Calculated properties

HSE06 on r2SCAN geometries predicts that an O atom (bonded to 1 In, 1 Ga and 1 Zn; 3.09 Å from the defect) at an O vacancy holding one H (charge -1; as H on metal; the missing O was bonded to 3 Ga; nearest metals Ga at 1.4 Å, Zn at 2.0 Å, Ga at 2.3 Å, Zn at 3.0 Å and Ga at 3.2 Å) in amorphous multicomponent oxide with In, Ga and Zn cations in a mole ratio of 1:2:1 (remark: such values missed their lab check; a learned potential made the glass; metals trap two of the electrons, and in HSE06 such forms are almost never as stable as charge +1) has an oxygen-17 quadrupolar coupling C_Q of 4.69 MHz.
rev-vdW-DF2//r2SCAN+rVV10 gives AlCl₃ adsorbate on a hydroxylated Y₂O₃(111) surface (bixbyite structure) with a bridging OH coverage of 3.1 per nm² (molecular adsorbate, areal density 0.52 nm⁻²) (remark: not checked against measurements) a binding energy relative to ½ Al$_{2}$Cl$_{6}$ (negative = more stable than ½ Al$_{2}$Cl$_{6}$) of -3.06 eV.
PW6B95-D3(BJ)//ωB97X-D3(BJ) predicts that the product adduct in the gas-phase ligand-exchange reaction of ZrF₄ with AlCl₃ to give ZrClF₃ and AlCl₂F (multiplicity: singlet) (remark: not checked against measurements) has a ΔH(298 K) relative to separated reactants of -147.8 kJ mol⁻¹.
r2SCAN predicts that H in an interstitial position in zinc-blende Si$_{0.5}$Ge$_{0.5}$ (No. 216) (alloy with ordered site occupancy, spin-only moment 1 μ_B at charge state 0, 0 μ_B at charge state -1) (remark: one charge is never the lowest (negative U); depends on the cell's size; such values missed their lab check) has an effective vibrational quantum ħΩ at charge 0 along the generalized coordinate Q between charge states 0 and -1 of 17 meV, a Franck–Condon relaxation energy in charge state -1 after a vertical transition from charge state 0 of 0.08 eV, a Huang–Rhys factor in charge state -1, starting from the geometry of charge state 0 of 4.4, an effective vibrational quantum ħΩ at charge -1 along the generalized coordinate Q between charge states 0 and -1 of 19 meV and an emission linewidth at 0 K for electron capture by the 0 charge state of 0.10 eV.
transition-state theory on r2SCAN+rVV10 predicts that one Ar atom in GeS$_{2}$ in non-crystalline form (bottleneck geometry for a single cell: centre to nearest atom of the empty glass 2.34 Å, shortest guest–glass separation Ar···S 3.11 Å) (remark: not checked against measurements; a learned potential made the glass; what the saddle joins is unconfirmed; the barrier is only a lower bound for its path; uncertain by an order of magnitude or more; a real film may be far more permeable) has a common logarithm of that cell's permeation coefficient in mol/(m s Pa) for a dilute gas at 25 °C of -24.6, a common logarithm of that cell's permeation coefficient in mol/(m s Pa) for a dilute gas at 200 °C of -20.6 and a common logarithm of that cell's permeation coefficient in mol/(m s Pa) for a dilute gas at 400 °C of -18.5.
r2SCAN+rVV10//rev-vdW-DF2 gives the reaction SiClN(C(CH3)(NCH3))(CH3)* → SiN(C(CH3)(NCH3))(CH3)* + Cl* on Si-terminated CoSi2(111) (remark: not checked against measurements) a ΔE of reaction with adsorbates at infinite separation of -0.22 eV.
ωB97X-D3(BJ) predicts that gaseous TaH2Cl2⁻ (triplet, anion of: dichlorodihydridotantalum) has a Ta–H distance (center to ligand) of 1.810 angstrom, a Ta–Cl distance (center to ligand) of 2.391 angstrom, a ∠Cl–Ta–Cl of 114 deg, a Cl–Ta–H angle of 110 deg and a ∠H–Ta–H of 103 deg.
r2SCAN+rVV10 gives a 6-atom Ru cluster on bare β-Si3N4(0001) (lowest form found, unreacted with the surface) (remark: this method missed its lab check; the surface is metastable, as it has a lower form) a −E$_{form}$ per atom of the adsorbed cluster, relative to isolated adatoms (positive = stable) of 0.12 eV, an energy required to detach a single atom from the cluster onto the bare surface as an isolated adatom of 0.18 eV, an excess energy per atom relative to the bulk metal of 1.24 eV, an E$_{b}$ = (E$_{slab}$ + n E$_{atom}$ − E$_{cluster}$/slab)/n of 5.43 eV, an E_4 + E_2 − E$_{N}$ (adsorbed clusters, N the total number of atoms) of -0.10 eV and an E_3 + E_3 − E$_{N}$ (adsorbed clusters, N the total number of atoms) of -1.43 eV.
ωB97X-D3(BJ) predicts that the ligand-exchange pathway from MoOCl$_{3}$ + AlI$_{3}$ to MoOCl$_{2}$I + AlClI$_{2}$ in the gas phase has a reaction entropy ΔS$_{r}$ (298 K, 1 bar) of 7.2 J/(mol K) and a zero-point energy correction to the reaction enthalpy of 0.4 kJ mol⁻¹.
rev-vdW-DF2//r2SCAN+rVV10 predicts that Mo(C$_{6}$H$_{6}$)$_{2}$ on amorphous SiO$_{2}$ carrying OSiMe3 and OH at 2.1 and 2.1 per nm², respectively (coverage 0.69 × 10¹⁴ cm⁻², molecular state) (remark: not checked against measurements; one small patch, and a learned potential made the glass; the surface is metastable, as it has a lower form) has an electronic adsorption energy ΔE$_{ads}$, exothermic negative of -0.74 eV.
PBE0-D3(BJ)/SMD//B3LYP-D4 predicts that the aqueous SiH$_{3}$-GeH$_{3}$ + HF reaction (Si–Ge cleavage, SiGe cluster model) (with 3 extra explicit water molecules and 1 M etchant, via an associative route) (remark: this method missed its lab check; ωB97M-V's barriers for Ge and SiGe are far above those from measured etch rates) has an overall free-energy barrier ΔG‡ (25 °C, largest climb from the reactants or any earlier minimum) of 89.1 kJ mol⁻¹ and a log10(k$_{Eyring}$/s⁻¹) per bond at 25 °C with 1 mol/L etchant of -2.8.
LDA on r2SCAN+rVV10 geometries predicts that a substrate-free HfO$_{2}$ film 8 cation layers thick, cut parallel to the (110) plane of the monoclinic P21/c crystal (double-sided NH$_{3}$ adsorption, 1 per side per 38 Å² cell) (remark: not checked against measurements; sensitive to the arrangement of H) has a vacuum-level difference ΔE$_{vac}$ between the two sides (absolute value) of 0.00 eV.
r2SCAN predicts that an O atom (bonded to 3 In and 1 Zn; 2.77 Å from the defect) at interstitial H (charge -1; as H on metal; nearest metals In at 1.8 Å, In at 2.0 Å, In at 2.9 Å, In at 2.9 Å and In at 3.0 Å) in a-In-Zn-O (cation ratio In:Zn = 1:1) (remark: not checked against measurements; a learned potential made the glass; usually not the lowest form at this charge; without the cell's charged background, about 0.2 eV higher per unit of positive charge; with the core hole its sign may differ) has a ΔE$_{B}$(O 1s, initial state) with respect to the pristine-film O average of -0.18 eV and an O 1s binding energy shift in the initial-state approximation, relative to the same atom without the defect of -0.05 eV.
detailed balance with unit sticking on rev-vdW-DF2 gives MoOBr on the (111) surface of molybdenum (remark: this method missed its lab check on binding energies) a log10 k$_{des}$ (s⁻¹) at 200 °C of -55.2, a log10 k$_{des}$ (s⁻¹) at 300 °C of -42.3 and a log10 k$_{des}$ (s⁻¹) at 400 °C of -33.3.
PBEsol on rescaled r2SCAN geometries predicts that a free-standing [2-1-10] NW (diameter 1.09 nm) of C1 W1 (No. 187) (W$_{13}$C$_{13}$ per period, 26 atoms in total) (remark: functionals differ widely on its moments; its moments gain little, and may vanish with more k-points) has a DOS at E$_{F}$ of 0.449 states/(eV atom).
CCSD(T)//ωB97X-D3(BJ) gives the gas-phase dissociative electron attachment e⁻ + SiF(OMe)2 → SiF(OMe)⁻ + OCH3 (remark: not checked against measurements) a thermodynamic threshold (T = 0 K) of 2.88 eV.